Simulation summary

## monoclinic Ni₈Cu₃(100) surface (space group C2/m, no. 12), 7.5 Å slab
PBEsol results
E_vac − E_F: 4.84 eV

## La2Ni2GeAs (space group P-6m2), Al substituting for Ge, 1 in 4
r2SCAN+rVV10 results
remark: doubtful: it includes the strain energy of another functional's geometry
substitutional energy: 1.37 eV

## monoclinic Sc₃InHf₂N₆ (space group Pm, no. 6), neutral Sc-on-Hf antisite defect (Sc_Hf) (site 1 of 2), 24-atom cell, μ_i = μ_i(pure element)
PBEsol results
formation energy: -0.48 eV

## Li3Tl2Br5 (space group C2/m), neutral Br vacancy (site 1 of 3), 30-atom cell
r2SCAN results
average outward relaxation of the first-neighbor shell around the defect: -0.039 Å
maximum change in position of a host atom: 0.218 Å